DFT results

Formula; Symmetry; Case; Functional; Remark; Calculated minimum direct band gap [eV]
ordered CuIn₀.₅Ga₀.₅O₂; P-3m1, trigonal; -; B3PW91; -; 2.997
ordered MoS₁.₅Se₀.₅; -; 2D form; PW91; doubtful: the gap is so narrow that the bands may be crossed or inverted; 0.050